Calculated properties

formula	case	functional	remark	result
clean Ru(0001)	(cyclopentadienyl)tris(dimethylamido)hafnium adsorbed on a full inhibitor layer of butylphosphonic acid (bound by BuPO3H2 → PC4H10O3* + ½ H2; 5.7 per nm²), 1.57 nm² supercell, gas pressure 10 Pa	transition-state theory on optB88-vdW//r2SCAN+rVV10	not checked against measurements; the reference layer relaxed to a lower form; with estimated vibrations	log10 of the fractional coverage of physisorbed or chemisorbed intact molecules in equilibrium with the gas at 250 °C, not counting reactions -6.6
gas-phase formation of Rh(CH2CHCH2)2Cl and Al(CH2CHCH2)(CH3)2 from Rh(CH2CHCH2)3 and Al(CH3)2Cl via ligand exchange	-	ωB97X-D3(BJ)	-	distance between the newly bonded Rh and Cl atoms in the first product 2.34 Å; Mayer bond index for the Rh-Cl bond formed in the first product 0.78; partial atomic charge (Hirshfeld) on Rh in product 1 0.38 e; Al–C internuclear separation for the new bond in the second-listed product 2.00 Å; BO_Mayer(Al–C) of the new bond in product 2 1.48; Hirshfeld atomic charge of Al in the second reaction product 0.49 e
reaction Mo((CH3)3CN)2Cl2(g) + 1/2 CH3OH(g) → Mo(s) + 2 CH3C(CH3)NH(g) + C2H4(g) + 1/2 CO(g) + 2 HCl(g)	-	optB88-vdW//rev-vdW-DF2	this method missed its lab check, putting depositions too far uphill	ΔE_elec of reaction 4.25 eV; Δ_rG at 200 °C, p_i = 1 bar for every gas 0.88 eV; Δ_rG at 300 °C, p_i = 1 bar for every gas 0.26 eV; Δ_rG at 400 °C, p_i = 1 bar for every gas -0.35 eV
isolated system of one neutral sodium atom and one neutral gold atom	head-on impact, CM-frame energies, lowest electronic state obtained	scalar-relativistic PBE0	not checked against measurements	distance of closest approach r_0 at E = 1000 eV 0.543 Å; distance of closest approach r_0 at E = 3000 eV 0.3736 Å
antipolar orthorhombic (Pbca) ZrO2	clamped to the polar phase's (001) plane at -2% biaxial strain, in its own lowest orientation	HSE06 on r2SCAN+rVV10 geometries	not checked against measurements	theoretical bandgap 5.43 eV
H_i in a-In-Ga-O (In:Ga = 1:5)	site average, O bonded to 1×In + 2×Ga	r²SCAN	a learned potential made the glass; not checked against measurements	energy referenced to the average over O sites, charge +1 -0.05 eV
otherwise bare Si(001)-(2×1)	reaction C(CH3)3* → H* + CH2C(CH3)2(g) (β-hydride elimination; the group's β H atom goes to a surface Si atom that is two bonds from its site) at the two atoms of one dimer (Si-C(CH3)3 and Si-H), 2.36 nm² supercell	r2SCAN+rVV10	-	ZPVE correction to the activation barrier -0.18 eV
dissociative electron capture by gaseous AlFI2 to give AlI2 + F⁻	-	PBE0-D3(BJ)//ωB97X-D3(BJ)	not checked against measurements	thermochemical reaction threshold ΔE(0 K) 2.95 eV
gaseous HfCpF2⁺	cation of: (cyclopentadienyl)difluorohafnium	ωB97M-V//ωB97X-D3(BJ)	-	ground state multiplicity M 1
amorphous GaZnO_x (Ga/Zn = 1/5)	Zn atom (bonded to 4 O; 3.66 Å from the defect) at an O vacancy (charge 0; the missing O was bonded to 1 Ga and 3 Zn; nearest metals Zn at 1.3 Å, Zn at 1.6 Å, Zn at 1.8 Å, Ga at 2.3 Å and Zn at 3.3 Å)	HSE06 on r2SCAN geometries	such values missed their lab check; a learned potential made the glass	⁶⁷Zn NMR quadrupolar coupling parameter C_Q 22.0 MHz
gas-phase N2⁺ formation via e⁻ + Ru(CO)2(N2) → Ru(CO)2 + N2⁺ + 2e⁻	-	ωB97M-V//ωB97X-D3(BJ)	not checked against measurements; unsure, as CCSD(T) disagrees	thermochemical reaction threshold ΔE(0 K) 16.73 eV
oxygen interstitial defect in amorphous In-Ga-Zn oxide of metal composition In:Ga:Zn = 3:1:1	at a site where it rests at charge 0 as a peroxide ion, with O bonded to Zn at 2.00 Å, In at 2.19 Å, In at 2.21 Å, and O bonded to In at 2.33 Å, In at 2.42 Å, Zn at 2.50 Å, In at 2.55 Å, Fermi level at the conduction band minimum, against ½O2	DD-PBE0	a learned potential made the glass; not checked against measurements, and a related check on crystals missed; one site in one model	formation energy in charge state 0 1.03 eV; formation energy in charge state -2 -1.11 eV